Calculated properties

The etch step CCl4(g) → CCl3 (on 2 Mg) + Cl (on 2 Mg), where the CCl3 is held only through its Cl, with no bond from its C to the surface (CCl4 breaking its C-Cl bond) on bare MgO(100) (1.41 nm² cell) was studied in r2SCAN+rVV10 (remark: the saddle may be that of another motion), where its Cl-C distance at the transition state (a bond that the reaction breaks) equals 3.69 Å and its lower bound on the transition state's imaginary frequency equals 236 cm-1.